| formula | symmetry | theory | result |
|---|---|---|---|
| RaCaGe | P4/nmm | r2SCAN+rVV10 | energy of formation -0.66 eV/atom |
| AgAlH4 | #82 | HSE06 hybrid DFT | theoretical least direct gap 5.21 eV |